First-principles data

| formula | symmetry | theory | energy of mixing from YAgSeTe and YAgSTe in the R-3m structure [meV/atom] |
|---|---|---|---|
| ordered YAgSe₀.₅S₀.₅Te | Cm | DFT (PBEsol) | 9.255 |